- Li₆ZnO₄ (No. 137): SCAN computed energy gap 4.14 eV
- TiO2 (P42/nmc): DFT-LDA computed energy gap 2.36 eV; vs observed: TiO2 (phase not stated): band gap = 3.0 eV (298 K)
- hexagonal La2O3 (P-3m1): DFT-LDA computed energy gap 3.76 eV; vs observed: band gap = 6.0 eV (indirect, approximate)
- HfWSiPd (No. 47), at p = 10 GPa: DFT (PBE) computed energy gap 0.00 eV
- PbAl2ZrO6 (I-42m): DFT-LDA computed energy gap 1.82 eV
- ordered ZnS₀.₅Se₀.₅ (No. 115), uniaxial strain ∥ [100]: -1.5%: HSE06@PBE computed energy gap 2.69 eV
- Hf₃Ge₂SiN₈ (No. 6): r2SCAN meta-GGA computed energy gap 2.52 eV
- cubic dimagnesium silicide: HSEsol computed energy gap 0.54 eV; vs observed: band gap = 0.77 eV (cubic)
- lanthanum lutetium oxide (No. 156), +1.5% biaxial strain parallel to (0001), zero out-of-plane strain: HSE06@PBE computed energy gap 5.73 eV; vs observed: unstrained LaLuO3 (perovskite, Pnma): optical gap = 5.6 eV
- ordered GeS₀.₂₅Se₀.₅Te₀.₂₅ (No. 6): B3PW91 computed energy gap 1.51 eV
- SnZnSe₂, isolated sheet: HSE06@PBE computed energy gap 2.14 eV
- Hf₂ZrSe₆ (No. 164), (0001)-plane biaxial strain: +1.2%: PBE0 computed energy gap 1.51 eV